## OH-terminated α-cristobalite SiO2(101) bearing 4.9 single Si–OH groups per square nanometer, surface O atom (bonded to H and Si, and to Hf of the adsorbate; level with the adsorbate-free surface's top heavy atom) beside the adsorbed product of the step O-HfCl3* + iPrOH → O-HfCl2(OiPr)* + HCl (earlier: HfCl4 binds at O-H and loses Cl as HCl), θ = 0.61 nm⁻²
r2SCAN+rVV10 results
remark: the product may have lower forms
bonded O–H distance: 0.97 angstrom
bonded O–Si distance: 1.67 angstrom
d(O–Hf_ads): 2.41 angstrom